DFT results

Compound & Symmetry & Theory & Energy width ΔE of the hyperbolic window [eV] & Average interband ε₂ between 800 and 2500 nm \\
\hline
Rh3FeMg2 & #123 & r²SCAN & 0.00 & 32 \\
Cu2MgLa & #59 & r²SCAN & 0.00 & 36 \\
GaIn2Mg3 & #65 & r²SCAN & 0.07 & 20 \\
LaMgPdCu & R3m & r²SCAN & 0.00 & 27 \\